First-principles data

1. K2OsO2F4 (I4/mmm, #139): r2SCAN+rVV10 rigidity modulus 11 GPa, Young's modulus 29 GPa
2. ScHf3Zr2CuTe2 (Amm2), element: Te: r2SCAN+rVV10 main component Vzz of the tellurium EFG tensor -6.25 10²¹ V/m², EFG asymmetry parameter η at Te 0.30
3. BiTiSbO6 (P312): r2SCAN+rVV10 bulk modulus B0 153 GPa
4. Ca2PtO4 (P-62m): r2SCAN theoretical density 6.63 g cm⁻³, energy above the lowest-energy combination of other phases 37 meV atom⁻¹, cohesive energy (E_coh) 5.21 eV/atom
5. Ba2BiNbO6 (10-11) surface (R-3, #148): r2SCAN surface energy 0.65 J/m^2
6. Ti2Ta2O9 (Pmmn), temperature: 300: Boltzmann equation in r2SCAN lattice thermal conductivity (κxx + κyy + κzz)/3 at 300 K (r2SCAN, BTE) 5.71 W/m-K, minimum over directions of the r2SCAN lattice thermal conductivity (LTC) at 300 K 2.91 W/m-K, r2SCAN anisotropy ratio (max/min) of the lattice thermal conductivity κL at 300 K 3.1, r2SCAN average phonon linewidth-to-frequency ratio at 300 K 2.8 %, coherence fraction κC/(κP + κC) at 300 K from r2SCAN BTE calculations 7.53 %
7. TiTa3N4 (Pm-3m, #221): r2SCAN bulk modulus B0 341 GPa
8. Zn5Ga12O2N14 (Imm2, #44), temperature: 300: Boltzmann equation in r2SCAN r2SCAN average phonon linewidth-to-frequency ratio at 300 K 0.4 %, coherence fraction κC/(κP + κC) at 300 K from r2SCAN BTE calculations 0.80 %
9. Pa2U2C3 (C2/m, #12): r2SCAN theoretical density 13.34 g cm⁻³, energy above the lowest-energy combination of other phases 138 meV atom⁻¹, cohesive energy (E_coh) 6.94 eV/atom, DOS at EF 0.92 per eV per atom
10. Mg2Fe3GeSi2N8 (P1, #1): r2SCAN theoretical density 4.29 g cm⁻³, energy above the lowest-energy combination of other phases 65 meV atom⁻¹, cohesive energy (E_coh) 5.01 eV/atom, DOS at EF 0.37 per eV per atom
11. Al2GeS (0 0 1) surface (I-42d, #122): r2SCAN surface energy 0.98 J/m^2
12. La3Cu9Zn2 (Immm, #71): r2SCAN with the coupling to phonons r2SCAN Sommerfeld coefficient 23.14 mJ/(mol K²)